{"compound": "SrNi2Ir", "space_group": "R-3m", "method": "r²SCAN", "shear elastic modulus [GPa]": 38.5, "Young's modulus (Y) [GPa]": 102, "Poisson's ratio (μ)": 0.32, "mass density [g/cm³]": 8.51, "bulk modulus B [GPa]": 85.2, "universal anisotropy index (5G_V/G_R + K_V/K_R − 6)": 7.3}
{"compound": "AgAsSe", "space_group": "Pnma", "method": "r²SCAN+rVV10", "reflectance at 450 nm [%]": 37, "reflectance at 550 nm [%]": 35, "reflectance at 633 nm [%]": 33, "reflectance at 650 nm [%]": 33}
{"compound": "TiRh5In4", "space_group": "P4/mmm", "method": "r²SCAN", "PDOS(E_F) of titanium 3d orbitals per eV per atom of Ti": 0.61, "PDOS(E_F) of rhodium 4d orbitals per eV per atom of Rh": 0.57, "PDOS(E_F) of indium 5s orbitals per eV per atom of In": 0.022, "PDOS(E_F) of indium 5p orbitals per eV per atom of In": 0.21}
{"compound": "Ba4Pt3", "space_group": "I-43d", "method": "r²SCAN", "EFG V_zz (Ba) [×10²¹ V/m²]": -3.31, "quadrupole asymmetry parameter for barium": 0.00, "modulus of the barium nuclear quadrupole coupling e²Qq/h [MHz]": 18.9, "max. NQR freq. (Ba) [MHz]": 9.45}
{"compound": "Cd3Mn2Te5", "space_group": "I-4m2", "method": "r²SCAN+rVV10", "electron density-of-states effective mass [m₀]": 0.25, "CB effective density of states at 300 K [cm⁻³]": 3.2e+18, "separation between the lowest conduction band and the next one of the same spin [eV]": 0.20, "hole effective mass m_p* [m₀]": 1.3, "DOS effective mass m*_DOS (holes) [m₀]": 2.8, "N_v at 300 K [cm⁻³]": 1.2e+20}
{"compound": "BaGa2SiS6", "space_group": "P1", "method": "r²SCAN", "single-crystal elastic constant C11 [GPa]": 75.2, "single-crystal elastic constant C12 [GPa]": 21.5, "single-crystal elastic constant C13 [GPa]": 11.1, "single-crystal elastic constant C22 [GPa]": 73.5, "single-crystal elastic constant C23 [GPa]": 21.5, "single-crystal elastic constant C33 [GPa]": 77.1}
{"compound": "Cs2SiTe2S", "space_group": "C2/m", "method": "r²SCAN+rVV10", "theoretical band gap E_g [eV]": 2.32}
{"compound": "Ni4Pt2O9", "space_group": "P-3c1", "method": "r²SCAN+U", "net μ_spin (SOC) [μB per formula unit]": 6.04}
{"compound": "Na2Ti3Cl8", "space_group": "C2/m", "method": "r²SCAN+U", "opposite-spin valence band edge below the VBM [eV]": 0.10, "opposite-spin conduction band edge above the CBM [eV]": 0.07}
{"compound": "SrHf4N6", "space_group": "Cmcm", "method": "r²SCAN", "hole eff. mass (a direction) [m₀]": 0.54, "hole effective mass along b [m₀]": 3.4, "hole eff. mass (c direction) [m₀]": 13}
{"compound": "Mg2Ag6Ga3", "space_group": "P-1", "method": "r²SCAN", "nearest-neighbour Ag–Ga distance [Å]": 2.63, "nearest-neighbour Mg–Ag distance [Å]": 2.84}
{"compound": "TlSr2AtO6", "space_group": "R3", "method": "r²SCAN shifted to the HSE06 gap+SOC", "theoretical absorption onset relative to the band gap [eV]": 0.84, "optical absorption edge at 10 μm⁻¹ (direct transitions only) [eV]": 2.30, "α_direct at λ = 589 nm [per μm]": 0.00, "ideal solar cell efficiency for a 0.5 μm thick absorber with direct absorption only [%]": 9.4}